First-principles data

Compound  Symmetry  Functional  Remark  Mixing energy relative to Sn<sub>2</sub>GeSiO<sub>8</sub> and Zr<sub>2</sub>GeSiO<sub>8</sub> in the C2 structure [meV/atom]
ZrSnGeSiO<sub>8</sub>  No. 1  DFT-r2SCAN  doubtful: it includes the strain energy of another functional's geometry  15.23